DFT results

Q: What does optB86b-vdW give for a parallel bilayer of MoSe2 in AbA AbA stacking (at -4% biaxial strain, sites lettered from the bottom, anions in capitals) (remark: not checked against measurements; sensitive to the choice of valence shells)?
A: The energy relative to AbA BcB stacking is 62.42 meV per unit cell and the interlayer spacing between the facing atomic planes is 3.794 Å.

Task: estimate the HSE06-D3(BJ) on r2SCAN+rVV10 geometries result for a bilayer of MoSSe (Se-Mo-S from the bottom) on MoSSe (S-Mo-Se from the bottom) in AbA AbA stacking (stacking sequence read from the bottom up, capital letters denote anions) (remark: not checked against measurements; sensitive to the layer spacing, which this method didn't relax).
Answer: energy relative to AbA BcB stacking 122.20 meV per unit cell

Q: What does LDA give for the midpoint geometry between the AbA-BcB and AbA-CaC stacking orders of R-type bilayer WS2 (biaxial strain ε = +1%, site order: bottom to top, uppercase = anion) (remark: not checked against measurements)?
A: The energy relative to AbA BcB stacking is 18.32 meV per unit cell and the interlayer spacing between the facing atomic planes is 3.064 Å.

Task: estimate the optB86b-vdW result for parallel-stacked bilayer WSe2 in AbA AbA registry (biaxial strain ε = +4%, site order: bottom to top, uppercase = anion) (remark: not checked against measurements; sensitive to the choice of valence shells).
Answer: energy relative to AbA BcB stacking 83.67 meV per unit cell and interlayer spacing between the facing atomic planes 3.798 Å

Task: estimate the optB86b-vdW result for a bilayer of WSSe (S-W-Se from the bottom) on MoSSe (S-Mo-Se from the bottom) in AbA AbA stacking (sites lettered from the bottom, anions in capitals, strained to a common lattice) (remark: not checked against measurements; sensitive to the choice of valence shells).
Answer: energy relative to AbA BcB stacking 72.12 meV per unit cell and interlayer spacing between the facing atomic planes 3.718 Å

Q: What does optB86b-vdW give for parallel-stacked bilayer MoS2 in AbA AbA registry (biaxial strain ε = -1%, site order: bottom to top, uppercase = anion) (remark: not checked against measurements; sensitive to the choice of valence shells)?
A: The energy relative to AbA BcB stacking is 66.18 meV per unit cell and the interlayer spacing between the facing atomic planes is 3.642 Å.

Q: What does r2SCAN+rVV10 give for a bilayer of H-WSTe (S-W-Te from the bottom) on MoSe2 with its upper layer shifted 1/6 of the cell's long diagonal from AbA AbA stacking (sites lettered from the bottom, anions in capitals, strained to a common lattice, AbA BcB is at 1/3) (remark: not checked against measurements)?
A: The energy relative to AbA BcB stacking is 50.99 meV per unit cell, the interlayer spacing between the facing atomic planes is 3.508 Å and the electrostatic potential step (vacuum above minus below) is 1418.1 mV.

Task: estimate the HSE06-D3(BJ) on r2SCAN+rVV10 geometries result for a bilayer of WSSe (Se-W-S from the bottom) on MoSe2 in AbA AbA stacking (stacking listed bottom to top, anions in uppercase, layers strained to a common in-plane lattice constant) (remark: not checked against measurements; sensitive to the layer spacing, which this method didn't relax).
Answer: energy relative to AbA BcB stacking 128.81 meV per unit cell

Task: estimate the optB86b-vdW result for a bilayer of WSSe (S-W-Se from the bottom) on WSSe (Se-W-S from the bottom) midway between AbA BcB and AbA CaC stacking (stacking sequence read from the bottom up, capital letters denote anions) (remark: not checked against measurements; sensitive to the choice of valence shells).
Answer: energy relative to AbA BcB stacking 15.98 meV per unit cell and interlayer spacing between the facing atomic planes 3.141 Å

Task: estimate the r2SCAN+rVV10 result for a bilayer of H-WSTe (S-W-Te from the bottom) on WSe2 with its upper layer shifted 5/12 of the cell's long diagonal from AbA AbA stacking (sites lettered from the bottom, anions in capitals, strained to a common lattice, AbA BcB is at 1/3) (remark: not checked against measurements).
Answer: energy relative to AbA BcB stacking 10.26 meV per unit cell, interlayer spacing between the facing atomic planes 3.202 Å and electrostatic potential step (vacuum above minus below) 1366.4 mV

Q: What does optB86b-vdW give for a parallel bilayer of H-MoTe2 midway between AbA BcB and AbA CaC stacking (biaxial strain ε = +2%, site order: bottom to top, uppercase = anion) (remark: not checked against measurements; sensitive to the choice of valence shells)?
A: The energy relative to AbA BcB stacking is 24.71 meV per unit cell and the interlayer spacing between the facing atomic planes is 3.548 Å.

Task: estimate the r2SCAN+rVV10 result for a parallel bilayer of H-WTe2 on H-MoTe2 with its upper layer shifted 1/6 of the cell's long diagonal from AbA AbA stacking (sites lettered from the bottom, anions in capitals, strained to a common lattice, AbA BcB is at 1/3) (remark: not checked against measurements).
Answer: energy relative to AbA BcB stacking 51.27 meV per unit cell, interlayer spacing between the facing atomic planes 3.986 Å and electrostatic potential step (vacuum above minus below) 16.3 mV

Q: What does LDA give for a bilayer of MoSSe (Se-Mo-S from the bottom) on MoSe2 midway between AbA BcB and AbA CaC stacking (stacking listed bottom to top, anions in uppercase, layers strained to a common in-plane lattice constant) (remark: not checked against measurements)?
A: The energy relative to AbA BcB stacking is 18.19 meV per unit cell, the interlayer spacing between the facing atomic planes is 3.218 Å and the electrostatic potential step (vacuum above minus below) is -712.5 mV.

Q: What does LDA give for monolayer H-MoSTe (S-Mo-Te from bottom to top) on monolayer MoSe2 with AbA CaC stacking (stacking listed bottom to top, anions in uppercase, layers strained to a common in-plane lattice constant) (remark: not checked against measurements)?
A: The energy relative to AbA BcB stacking is 12.82 meV per unit cell, the interlayer spacing between the facing atomic planes is 2.933 Å, the electrostatic potential step (vacuum above minus below) is 1419.1 mV, the interlayer shear mode of rigid layers is 18.9 cm-1 and the interlayer breathing mode of rigid layers is 31.6 cm-1.

Task: estimate the HSE06-D3(BJ) on r2SCAN+rVV10 geometries result for a parallel bilayer of WS2 on MoS2 in AbA AbA stacking (sites lettered from the bottom, anions in capitals, strained to a common lattice) (remark: not checked against measurements; sensitive to the layer spacing, which this method didn't relax).
Answer: energy relative to AbA BcB stacking 118.22 meV per unit cell